## sinoite (Si2N2O), antimony substitutional on silicon, M_tot = 0 μ_B at q = -1, M_tot = 1 μ_B at q = -2
HISS results
remark: one charge is never the lowest (negative U); the same atoms are lower as another defect; such values missed their lab check
spectral width of the emission at T = 0 K (h⁺ capture, initial q = -2): 0.57 eV

## AlN, iridium substitutional on aluminum, total magnetic moment 2 μB for q = -2 and 1 μB for q = -3, metastable configuration at q = -3
HISS results
remark: such values missed their lab check
spectral width of the emission at T = 0 K (h⁺ capture, initial q = -3): 0.45 eV